## TaNi in Pmma, No. 51
HSE06 results
calculated E_g: 0.00 eV

## Ca2HfTiO6 in I4/m, +2.4% uniaxial strain along [100]
QSGW results
calculated E_g: 5.79 eV

## Ta5Mn4Fe in P4/mmm, No. 123
HSE06 results
calculated E_g: 0.00 eV

## BaGeBi2 in Cmcm, No. 63
HSE06 results
calculated E_g: 0.00 eV

## NbWMoS6 in P3m1, +3% uniaxial strain along [11-20]
rev-vdW-DF2 results
calculated E_g: 0.00 eV

## Pt7NiGe4 in C2/m, No. 12
optB88-vdW results
calculated E_g: 0.00 eV

## AgBC4PN3 in R3m, No. 160
vdW-DF3-opt1 results
calculated E_g: 3.81 eV

## Ni5Au2Sb in I4/mmm, No. 139
HSE06 results
remark: doubtful: it relaxed to a cell whose proportions differ from the given one's by over 8%
calculated E_g: 0.00 eV

## CsAgO in I4/mmm
HSE06 results
calculated E_g: 2.72 eV

## PoSe2 in R-3m, No. 166, +2% uniaxial strain along [1-100]
HSE06 results
calculated E_g: 0.75 eV

## C26H26S2 in P-1, No. 2
LDA results
calculated E_g: 2.26 eV

## MnRu2As in P4/mmm, spins parallel
HISS results
calculated E_g: 0.00 eV

## Co5NiSi6 in C2/m, No. 12
BEEF-vdW results
calculated E_g: 0.00 eV

## Hf3TaBi2As2 in P3m1, No. 156, on the lattice of Hf3ZrBi2As2
HSE06 results
calculated E_g: 0.00 eV

## Cu2HgSnSTe3 in Cm, No. 8, +2% uniaxial strain along [010]
HSE06 results
remark: doubtful
calculated E_g: 0.39 eV

## CsPbInCl6 in P312, No. 149, -1.5% biaxial strain in the (0001) plane
DSH results
calculated E_g: 6.33 eV

## Sc3Co2Ga in P4/mmm, spins ferromagnetic
HSE06 results
calculated E_g: 0.00 eV

## SrPb3Zr2S4Te4 in Amm2, No. 38, on the lattice of Ba3SrZr2S4Te4
r²SCAN results
remark: doubtful: a control may not isolate what it is meant to, or may not be quite as described
calculated E_g: 0.60 eV

## NiC2N2SeS in Cm, No. 8, spins parallel
LDA results
calculated E_g: 0.22 eV

## Li3PSe4 in Pmn21, -1.6% biaxial strain in the (010) plane
HSE06 results
calculated E_g: 2.91 eV

## PdCo2Pt5Ni2 in P2/m, No. 10, -1% uniaxial strain along [100]
PBEsol+DMFT results
calculated E_g: 0.00 eV

## Sc2SSe2 in R3m, No. 160
HSE06+D3(BJ) results
calculated E_g: 2.15 eV

## MgAuF5 in P-1, No. 2
PBEsol results
calculated E_g: 2.16 eV

## CaCd2AsSb in P3m1, No. 156, on the lattice of CaMg2AsSb
HSE06 results
calculated E_g: 0.50 eV